Calculated properties

When triclinic Cd2ZnGaSi2As5S [P1] is calculated with HSEsol, of the electrons alone, at long wavelengths, the birefringence is 0.070 and the n is 3.050.
When rhombohedral PbTi3O7 (lead titanium oxide) [R-3m] is calculated with HSE06, of the electrons alone, at long wavelengths, the birefringence is 0.168 and the n is 2.455.